We ran r2SCAN+rVV10 on orthorhombic Ga1 Ir1 S3 (No. 36) and found that its formation energy from the elements is -0.65 eV/atom.
We ran r²SCAN on rhombohedral Al1 Br10 K3 Zr1 (No. 160) (species: AlBr3 ZrBr4) and found that its energy to give off solid AlBr3 is 0.58 eV per formula unit of AlBr₃, its first-step weight loss due to AlBr₃ release is 25.8 %, its energy to give off solid ZrBr4 is 0.58 eV per formula unit of ZrBr₄ and its first-step weight loss due to ZrBr₄ release is 39.7 %.